Crystal; Method; Length of the first reactant's tantalum–nitrogen bond undergoing reaction [Å]; Mayer bond order of the reacting Ta-N bond in the first reactant; Hirshfeld atomic charge on tantalum in reactant 1 [e]; R_H–N (reacting bond in reactant 2) [Å]; Mayer bond order of the second reactant's reacting hydrogen–nitrogen bond
the gas-phase protolysis Ta((CH3)3CN)(N(CH3)2)3 + (CH3)3CNH2 → Ta((CH3)3CNH)((CH3)3CN)(N(CH3)2)2 + HN(CH3)2; ωB97X-D3(BJ); 2.00; 1.06; 0.67; 1.02; 0.99